Calculated properties

[rVV10] Sc2ZnAg (space group Fm-3m, cubic): volume per atom = 19.7 A^3/atom
[HSE06] Cu2GaAlS4 (space group I-42m, tetragonal): formation enthalpy = -0.85 eV/atom
[r²SCAN+rVV10] LaCu2GeSi (space group I4mm): computed energy band gap = 0.00 eV
[HSE06] Sr2AuBiO6 (space group C2/m, monoclinic), +1.6% biaxial strain in the (010) plane: computed energy band gap = 2.89 eV
[PET-MAD-S 1.6+D3(BJ) (machine-learned potential)] wurtzite BeSe (space group P63mc, hexagonal): volume per atom = 17.0 A^3/atom
[BEEF-vdW] La2GeSi (space group Amm2): volume per atom = 26.5 A^3/atom
[PBEsol] RbLaSTe (space group R3m, rhombohedral): harmonic average of the effective mass of holes over crystal directions = 0.581 m₀, polycrystalline shear modulus in the Voigt-Reuss-Hill approximation = 18.56 GPa, isotropic Young's modulus in the Voigt–Reuss–Hill (VRH) scheme = 46.90 GPa, second-order elastic constant C11 = 62.91 GPa, second-order elastic constant C12 = 20.25 GPa
[MACE-MPA-0 (machine-learned potential)] Ca4ZnSe5 (space group R-3m, rhombohedral): second-order elastic constant C44 = 23.17 GPa, Voigt-Reuss-Hill Poisson ratio ν_VRH = 0.371, vL (polycrystal) = 4.103 km s⁻¹, transverse acoustic velocity vT in polycrystalline form = 1.856 km s⁻¹, θD from elastic constants = 212.7 K
[PBEsol] Mg2AgAlTe4 (space group I-42m, tetragonal): K0 = 42 GPa
[PBEsol] CaAgGaTe3 (space group Cm, monoclinic) (remark: without LO-TO splitting): highest phonon wavenumber at q = 0 (without LO–TO splitting) = 215 cm-1
[revTPSS] Cu4SSeTe2 (space group P3m1, trigonal) (remark: doubtful: it includes the strain energy of another functional's geometry): formation enthalpy = 0.06 eV/atom
[r²SCAN+rVV10] Ge2In2Te5 (space group P-3m1): volume per atom = 29.3 A^3/atom
[PBEsol] HfNbV2C4 (space group Pmm2, orthorhombic) (remark: without LO-TO splitting): highest phonon wavenumber at q = 0 (without LO–TO splitting) = 708 cm-1
[r²SCAN] In4PAsSb2 (space group Pmm2, orthorhombic), at 6 GPa: min. optical phonon freq. at Γ (imag. as negative) = 21.34 cm-1
[HSE06] Cu2CrAlO4 (space group C2/m, monoclinic): magnetic moment = 0.00 μB/atom
[optB86b-vdW] TiWAlC (space group P-3m1): volume per atom = 13.4 A^3/atom